With r²SCAN, we obtain for the 36 In atoms in In-Ga-O in the amorphous phase (In:Ga at. ratio 1:1) (quenched structure 7, no defects) (remark: such values missed their lab check, which had only other elements; a learned potential made the glass) a mean absolute ¹¹⁵In quadrupolar coupling constant C_Q over all sites of 217 MHz, a mean absolute value of C_Q (e²qQ/h) for ¹¹⁵In in the 16 InO5 polyhedra of 228 MHz and a mean absolute value of C_Q (e²qQ/h) for ¹¹⁵In in the 19 InO6 polyhedra of 203 MHz.
With r²SCAN, we obtain for the amorphous phase of In-Ga-Zn-O with 3:2:1 cation stoichiometry (defectless) (remark: such values missed their lab check, which had only other elements; a learned potential made the glass) a per-sample mean magnitude of the ¹¹⁵In nuclear quadrupole coupling constant C_Q, averaged across 8 quenched samples of 205 MHz, a mean ¹¹⁵In NQCC magnitude (C_Q, lowest of 8 quenched configurations) of 188 MHz, a maximum over 8 quenched structures of the average absolute quadrupolar coupling C_Q for ¹¹⁵In of 221 MHz and a 1σ inter-sample scatter of the mean ¹¹⁵In NQCC magnitude, C_Q, over 8 quenched models of 13 MHz.
Calculations on the 18 In atoms in In-Zn-O in the amorphous phase (In:Zn at. ratio 1:3) (quenched structure 6, no defects) with r²SCAN (remark: such values missed their lab check, which had only other elements; a learned potential made the glass) yield a mean absolute ¹¹⁵In quadrupolar coupling constant C_Q over all sites of 185 MHz, a mean absolute value of C_Q (e²qQ/h) for ¹¹⁵In in the 9 InO5 polyhedra of 159 MHz and a mean absolute value of C_Q (e²qQ/h) for ¹¹⁵In in the 8 InO6 polyhedra of 201 MHz.
Calculations on the amorphous phase of In-Ga-Zn-O with 1:1:4 cation stoichiometry (defectless) with r²SCAN (remark: such values missed their lab check, which had only other elements; a learned potential made the glass) yield a per-sample mean magnitude of the ¹¹⁵In nuclear quadrupole coupling constant C_Q, averaged across 6 quenched samples of 201 MHz, a mean ¹¹⁵In NQCC magnitude (C_Q, lowest of 6 quenched configurations) of 172 MHz, a maximum over 6 quenched structures of the average absolute quadrupolar coupling C_Q for ¹¹⁵In of 235 MHz and a 1σ inter-sample scatter of the mean ¹¹⁵In NQCC magnitude, C_Q, over 6 quenched models of 22 MHz.
Calculations on the 60 In atoms in In-Zn-O in the amorphous phase (In:Zn at. ratio 5:1) (quenched structure 7, no defects) with r²SCAN (remark: such values missed their lab check, which had only other elements; a learned potential made the glass) yield a mean absolute ¹¹⁵In quadrupolar coupling constant C_Q over all sites of 200 MHz, a mean absolute value of C_Q (e²qQ/h) for ¹¹⁵In in the 30 InO5 polyhedra of 204 MHz and a mean absolute value of C_Q (e²qQ/h) for ¹¹⁵In in the 28 InO6 polyhedra of 192 MHz.
With r²SCAN, we obtain for the 12 In atoms in In-Ga-O in the amorphous phase (In:Ga at. ratio 1:5) (quenched structure 7, no defects) (remark: such values missed their lab check, which had only other elements; a learned potential made the glass) a mean absolute ¹¹⁵In quadrupolar coupling constant C_Q over all sites of 209 MHz, a mean absolute value of C_Q (e²qQ/h) for ¹¹⁵In in the 4 InO5 polyhedra of 199 MHz and a mean absolute value of C_Q (e²qQ/h) for ¹¹⁵In in the 6 InO6 polyhedra of 180 MHz.